First-principles data

B3PW91 predicts that GaAlSTeSe in P1, #1 ((100) biaxial strain, ε_∥ = -1.5%, ε_⊥ = 0) has an onset of strong absorption (10 per μm) of 3.710 eV, a reflectance at 589 nm of 19.87 %, a refractive index at 589 nm of 2.608, an extinction coefficient at 589 nm of 0.000, a refractive index at 193 nm of 2.813 and an extinction coefficient at 193 nm of 2.122.
hybrid DFT (HSE06) predicts that NbNiMo4 in Cmmm, #65 (using the NbWMo4 cell parameters) has a calculated band gap of 0.00 eV.
TPSS predicts that HfTiSiGe in P2_1/m, #11 has a density of states within about 0.2 eV of the Fermi level of 0.389 states/eV per atom.
SCAN gives Ga4AlAs5 in I-4, #82 a formation energy of -0.43 eV/atom.
SevenNet-l3i5 (machine-learned potential) predicts that Fe2NiPtGe8 in Immm, #71 has a formation energy of -0.09 eV/atom.
vdW-DF-cx predicts that In4MgS3 in P2/c (remark: doubtful: it includes the strain energy of another functional's geometry) has a formation energy of -0.41 eV/atom.
DFT-PBEsol gives Cr6GaGe in Pm-3 (-1.2% biaxial strain in the (001) plane) a volume of 11.5 Å³/atom.
DFT-PBEsol predicts that ZrPd3 in Pm-3m, #221 has an elastic constant C44 of 106.1 GPa, a Poisson's ratio (Hill average) of 0.302, a longitudinal speed of sound in a polycrystal of 5.396 km/s, a transverse speed of sound in a polycrystal of 2.875 km/s and an elastic Debye temperature of 382.5 K.
r²SCAN+rVV10 gives SnGeTe3 in P-31m, #162 (ε_biax = -1% in the (0001) plane) a density of states within about 0.2 eV of the Fermi level of 0.349 states/eV per atom, an energy relative to the unstrained cell of 1.795 meV/atom and a mean in-plane stress, positive in tension of -0.775 GPa.
HSE06+D3 predicts that AlBrI2 in P-1, #2 (under 2 GPa) has a calculated band gap of 3.74 eV.
DFT (r2SCAN) gives Cs3MoO3Cl3 in R3 (remark: doubtful) a hole mass (harmonic mean over directions) of 3.401 m_e.
MACE-MPA-0 (machine-learned potential) gives CaLa2Ni4Ga2 in C2/m, #12 a bulk modulus of 68 GPa.
DFT-PBEsol predicts that La3Hg3Bi4 in I-43d, #220 (using the La3Au3Bi4 cell parameters) has a density of states within about 0.4 eV of the Fermi level of 0.541 states/eV per atom.
MACE-MPA-0 (machine-learned potential) gives Nb3Mo2Co in Cmmm a bulk modulus of 220 GPa.
WC predicts that Ge13Si3 in R3m, #160 (remark: doubtful: it includes the strain energy of another functional's geometry) has a formation energy of 0.01 eV/atom.
hybrid DFT (HSE06) gives Pt5S3Se6Te in P3m1, #156 (remark: doubtful: it includes the strain energy of another functional's geometry) a formation energy of -0.41 eV/atom.